First-principles data

Q: What does DFT (r2SCAN) give for CaO (Fm-3m) (in tension along [110], other stresses relaxed)?
A: The Cauchy stress at 15% tensile strain is 20.4 GPa.

Task: estimate the r2SCAN+rVV10 result for hexagonal WS2 (tungsten disulfide) (P63/mmc) (2H polytype, in tension along [2-1-10], other stresses relaxed) (remark: the structure may change to another form before the highest stress).
Answer: Cauchy stress at 15.3% tensile strain 20.2 GPa, Cauchy stress at 15.6% tensile strain 20.3 GPa, Cauchy stress at 15.9% tensile strain 20.4 GPa, Cauchy stress at 16.2% tensile strain 20.2 GPa, Cauchy stress at 16.6% tensile strain 20.5 GPa and Cauchy stress at 16.9% tensile strain 20.6 GPa

Q: What does DFT-PBEsol give for VAl3 (I4/mmm) (D022 structure, in tension along [110], other stresses relaxed)?
A: The Cauchy stress at 1% tensile strain is 2.87 GPa, the Cauchy stress at 2.5% tensile strain is 6.71 GPa, the Cauchy stress at 5% tensile strain is 12.0 GPa, the Cauchy stress at 7.5% tensile strain is 16.2 GPa, the Cauchy stress at 10% tensile strain is 19.3 GPa and the Cauchy stress at 12.5% tensile strain is 21.7 GPa.

Task: estimate the RPBE result for cubic Co (cobalt) (Fm-3m) (in tension along [100], other stresses relaxed) (remark: past the first instability in PBEsol).
Answer: Cauchy stress at 15% tensile strain 22.7 GPa, Cauchy stress at 17.5% tensile strain 25.7 GPa, Cauchy stress at 20% tensile strain 27.9 GPa, Cauchy stress at 22.5% tensile strain 29.2 GPa, Cauchy stress at 25% tensile strain 30.6 GPa and Cauchy stress at 27.5% tensile strain 31.6 GPa

Q: What does DFT (r2SCAN) give for an ordered alloy with Mg on 1 of 16 Ru sites in Ru (P63/mmc) (neutral Ru15Mg cell of symmetry P-6m2, in tension along [0001], other stresses relaxed) (remark: run without spin, though a magnetic state lies lower at the highest stress)?
A: The Cauchy stress at 1% tensile strain is 4.64 GPa, the Cauchy stress at 2.5% tensile strain is 11.0 GPa, the Cauchy stress at 5% tensile strain is 20.1 GPa, the Cauchy stress at 7.5% tensile strain is 26.2 GPa, the Cauchy stress at 10% tensile strain is 29.7 GPa and the Cauchy stress at 12.5% tensile strain is 30.8 GPa.

Q: What does RPBE give for an ordered alloy with Mn on 1 of 16 Mo sites in Mo (Im-3m) (neutral Mo15Mn cell of symmetry Pm-3m, in tension along [100], other stresses relaxed)?
A: The Cauchy stress at 1% tensile strain is 3.25 GPa, the Cauchy stress at 2.5% tensile strain is 7.72 GPa, the Cauchy stress at 5% tensile strain is 14.2 GPa, the Cauchy stress at 7.5% tensile strain is 19.4 GPa, the Cauchy stress at 10% tensile strain is 22.9 GPa and the Cauchy stress at 11.2% tensile strain is 23.9 GPa.

Task: estimate the RPBE result for hexagonal Ti2AlN (P63/mmc) (MAX-phase structure, in tension along [2-1-10], other stresses relaxed).
Answer: Cauchy stress at 1% tensile strain 2.60 GPa, Cauchy stress at 2.5% tensile strain 6.16 GPa, Cauchy stress at 5% tensile strain 11.1 GPa, Cauchy stress at 7.5% tensile strain 15.1 GPa, Cauchy stress at 10% tensile strain 18.5 GPa and Cauchy stress at 12.5% tensile strain 21.6 GPa

Task: estimate the RPBE result for hexagonal Pd2Si (palladium silicide) (P-62m) (Fe2P-type structure, in tension along [10-10], other stresses relaxed) (remark: the structure may change to another form before the highest stress; past the first instability in r2SCAN).
Answer: Cauchy stress at 45% tensile strain 11.7 GPa, Cauchy stress at 47.5% tensile strain 11.8 GPa, Cauchy stress at 50% tensile strain 11.7 GPa and Cauchy stress at 52.5% tensile strain 11.6 GPa

Q: What does DFT-PBEsol give for an ordered alloy with Ga on 1 of 16 Ge sites in Ge (Fd-3m) (neutral Ge15Ga cell of symmetry R3m, in tension along [111], other stresses relaxed)?
A: The Cauchy stress at 15% tensile strain is 13.1 GPa, the Cauchy stress at 16.2% tensile strain is 13.6 GPa, the Cauchy stress at 16.9% tensile strain is 13.9 GPa, the Cauchy stress at 17.5% tensile strain is 13.6 GPa and the Cauchy stress at 20% tensile strain is 13.5 GPa.

Q: What does RPBE give for tetragonal NbP (niobium phosphide) (I41md) (NbAs-type structure, in tension along [001], other stresses relaxed)?
A: The Cauchy stress at 30% tensile strain is 32.6 GPa, the Cauchy stress at 32.5% tensile strain is 33.0 GPa, the Cauchy stress at 35% tensile strain is 32.9 GPa and the Cauchy stress at 37.5% tensile strain is 32.2 GPa.

Task: estimate the DFT-PBEsol result for hexagonal NbSi2 (niobium disilicide) (P6222) (C40 structure, in tension along [10-10], other stresses relaxed).
Answer: Cauchy stress at 15% tensile strain 26.6 GPa, Cauchy stress at 16.4% tensile strain 26.8 GPa, Cauchy stress at 17.5% tensile strain 26.5 GPa, Cauchy stress at 18.8% tensile strain 26.0 GPa and Cauchy stress at 20% tensile strain 25.2 GPa

Q: What does DFT-PBEsol give for Al3Sc (Pm-3m) (L12 structure, under a constant hydrostatic pressure of 4 GPa, in tension along [111], other stresses relaxed, stress and strain counted from the hydrostatic state)?
A: The Cauchy stress at 1% tensile strain is 2.11 GPa, the Cauchy stress at 2.5% tensile strain is 4.97 GPa, the Cauchy stress at 5% tensile strain is 9.03 GPa, the Cauchy stress at 7.5% tensile strain is 12.3 GPa, the Cauchy stress at 10% tensile strain is 15.1 GPa and the Cauchy stress at 12.5% tensile strain is 17.3 GPa.

Q: What does DFT-PBEsol give for cubic Rh (rhodium) (Fm-3m) (under a constant hydrostatic pressure of 4 GPa, in tension along [111], other stresses relaxed, stress and strain counted from the hydrostatic state)?
A: The Cauchy stress at 1% tensile strain is 5.29 GPa, the Cauchy stress at 2.5% tensile strain is 12.5 GPa, the Cauchy stress at 5% tensile strain is 22.7 GPa and the Cauchy stress at 7.5% tensile strain is 30.8 GPa.

Q: What does DFT (r2SCAN) give for hexagonal WC (tungsten carbide) (P-6m2) (WC-type structure, in tension along [10-11], other stresses relaxed)?
A: The Cauchy stress at 13.8% tensile strain is 47.4 GPa and the Cauchy stress at 15% tensile strain is 45.9 GPa.

Task: estimate the DFT (r2SCAN) result for cubic Y2O3 (yttrium oxide) (Ia-3) (bixbyite-type structure, in tension along [100], other stresses relaxed) (remark: past the first instability in r2SCAN).
Answer: Cauchy stress at 20% tensile strain 37.1 GPa, Cauchy stress at 20.6% tensile strain 37.7 GPa, Cauchy stress at 21.2% tensile strain 38.4 GPa, Cauchy stress at 22.5% tensile strain 37.8 GPa, Cauchy stress at 23.1% tensile strain 37.2 GPa and Cauchy stress at 23.8% tensile strain 36.2 GPa

Q: What does DFT-PBEsol give for cubic BAs (boron arsenide) (F-43m) (in tension along [211], other stresses relaxed)?
A: The Cauchy stress at 1% tensile strain is 3.02 GPa, the Cauchy stress at 2.5% tensile strain is 7.32 GPa, the Cauchy stress at 5% tensile strain is 13.8 GPa, the Cauchy stress at 7.5% tensile strain is 19.5 GPa, the Cauchy stress at 10% tensile strain is 24.2 GPa and the Cauchy stress at 12.5% tensile strain is 27.8 GPa.

Q: What does RPBE give for AlP (F-43m) (in tension along [111], other stresses relaxed)?
A: The Cauchy stress at 15% tensile strain is 15.2 GPa, the Cauchy stress at 16.4% tensile strain is 15.4 GPa, the Cauchy stress at 17.5% tensile strain is 15.3 GPa, the Cauchy stress at 18.8% tensile strain is 14.9 GPa and the Cauchy stress at 20% tensile strain is 14.4 GPa.

Task: estimate the DFT (r2SCAN) result for cubic AlSb (aluminum antimonide) (F-43m) (in tension along [100], other stresses relaxed).
Answer: Cauchy stress at 1% tensile strain 0.62 GPa, Cauchy stress at 2.5% tensile strain 1.57 GPa, Cauchy stress at 5% tensile strain 3.27 GPa, Cauchy stress at 7.5% tensile strain 5.01 GPa, Cauchy stress at 10% tensile strain 6.82 GPa and Cauchy stress at 12.5% tensile strain 8.62 GPa

Q: What does DFT (r2SCAN) give for GaSb (F-43m) (under a constant hydrostatic tension of 2 GPa, in tension along [111], other stresses relaxed, stress and strain counted from the hydrostatic state)?
A: The Cauchy stress at 13.8% tensile strain is 7.56 GPa, the Cauchy stress at 15% tensile strain is 7.52 GPa, the Cauchy stress at 15.6% tensile strain is 7.36 GPa, the Cauchy stress at 16.2% tensile strain is 7.19 GPa and the Cauchy stress at 17.5% tensile strain is 6.74 GPa.

Task: estimate the RPBE result for Ni3Si (Pm-3m) (L12 structure, in tension along [100], other stresses relaxed) (remark: past the first instability in r2SCAN).
Answer: Cauchy stress at 20% tensile strain 32.4 GPa, Cauchy stress at 22.5% tensile strain 33.9 GPa, Cauchy stress at 25% tensile strain 35.0 GPa, Cauchy stress at 27.5% tensile strain 35.5 GPa, Cauchy stress at 30% tensile strain 35.7 GPa and Cauchy stress at 32.5% tensile strain 35.5 GPa